{"compound": "half-Heusler MgAuSn", "system": "under uniaxial strain of +1.2% in the [110] direction", "method": "PET-OMAD-S (machine-learned potential)", "E(ε) − E(0) [meV per atom]": 0.825, "uniaxial stress σ (positive in tension) [GPa]": 1.009}
{"compound": "In₆NP₃Sb₂", "space_group": "P3m1, #156", "system": "-2.4% strain along [11̄00], no Poisson relaxation", "method": "DFT (PBE)", "E(ε) − E(0) [meV per atom]": 4.287, "uniaxial stress σ (positive in tension) [GPa]": -2.045}